wurtzite indium antimonide, electron carriers by r2SCAN + spin-orbit coupling (remark: The undoped crystal's own electrons and holes change the coefficient by 10 μV/K or more up to 10¹⁸ per cm³ at 600 K and up to 10¹⁹ at 900 K, and the second set's often at heavier doping and lower temperature too. Those values hang on the gap, and on giving electrons and holes the same relaxation time. r2SCAN can close a real gap. HSE06 gives these bands a gap of 0.12 eV) → thermoelectric power at 900 K and a carrier density of 1e+18 cm⁻³ -111 μV/K, thermoelectric power at 900 K and a carrier density of 1e+19 cm⁻³ -146 μV/K
MgLaB3O7 [Cmme], holes in the valence band by r2SCAN + spin-orbit coupling → thermoelectric power at 900 K and a carrier density of 1e+18 cm⁻³ 893 μV/K, thermoelectric power at 900 K and a carrier density of 1e+19 cm⁻³ 695 μV/K, thermoelectric power at 900 K and a carrier density of 1e+20 cm⁻³ 497 μV/K, thermoelectric power at 900 K and a carrier density of 1e+21 cm⁻³ 300 μV/K